bare Ru(0001), C atom (in C4CrO4; bonded to O and Cr, and to Ru of the surface) of reacted Cr(CO)6 (split into C4CrO4 (on Ru) and 2 × CO (on Ru)), coverage 0.99 per nm² by PBEsol ΔSCF on r2SCAN+rVV10 geometries (remark: not checked against measurements; other products may be lower) → binding-energy shift ΔE_b of the C 1s photoemission peak after adding the work function of the surface without adsorbates, taking C attached to O and Cr in gas-phase Cr(CO)6 as zero -3.17 eV
InGaZnO4 in a low-density amorphous state at 4.75 g/cm³, Zn atom (bonded to 4 O; 3.40 Å from the defect) at an O vacancy holding two H (charge 0; as two H on metals; the missing O was bonded to 2 In and 1 Zn; nearest metals In at 2.1 Å, In at 2.5 Å, Zn at 2.5 Å, Zn at 2.6 Å and Zn at 3.7 Å) by DFT (r2SCAN) (remark: not checked against measurements; a learned potential made the glass; with the core hole its sign may differ) → ΔE_B(Zn 1s, initial state) with respect to the pristine-film Zn average 0.23 eV, Zn 1s binding energy shift in the initial-state approximation, relative to the same atom without the defect 0.15 eV
C2H4(ads) on Cu(111) by optB88-vdW//rev-vdW-DF2 (remark: the same calculation in rev-vdW-DF2 missed its lab check on binding energies) → adsorption Gibbs free energy ΔG_ads(T, p) at T = 200 °C and p = 10 Pa, harmonic approximation 0.70 eV, adsorption Gibbs free energy ΔG_ads(T, p) at T = 300 °C and p = 10 Pa, harmonic approximation 0.92 eV, adsorption Gibbs free energy ΔG_ads(T, p) at T = 400 °C and p = 10 Pa, harmonic approximation 1.14 eV
monoclinic zirconium(IV) oxide, Cl_O–F_O pair, charge +2, on the O site with 3 Zr at 2.05 to 2.16 Å, atom: Cl with 5 Zr at 2.44 to 3.29 Å, 8 O at 2.64 to 3.03 Å and 1 F at 2.71 Å, part of the defect by HSE06 ΔSCF on r2SCAN geometries (remark: such values missed their lab check, which had only other elements) → Cl 2p core-level binding energy shift relative to substitutional Cl on the O site in charge state +1 0.20 eV